First-principles data

According to r2SCAN+rVV10, La5GaSe8 in I-4, No. 82 (at a temperature of 300 K) has a lattice thermal conductivity along the a axis within a single 100 nm grain of 0.65 W/m·K, a κ_L along b in a single 100 nm grain of 0.65 W/m·K and an intragranular κ_lat along the c axis (grain size 100 nm) of 0.74 W/m·K.
According to r2SCAN+rVV10, zinc metaarsenite (ZnAs2O4) in P21/c, No. 14 has a relative change in cell parameter a (%) for a relative volume change of 1% of 0.25, a percent change in lattice parameter b per 1% change in volume of 0.32 and a percentage change in lattice constant c for a volume change of 1% of 0.42.